Simulation summary

Q: What does HSE03 give for MnCo2Fe9 (P4/mmm) (remark: doubtful: the cell isn't fully relaxed)?
A: The average DOS within approximately ±0.4 eV of the Fermi level is 0.518 states/eV per atom, the electron spin polarization in an energy window around E_F is -52.09 % and the maximum spin magnetic moment on a single atom is 3.732 Bohr magnetons.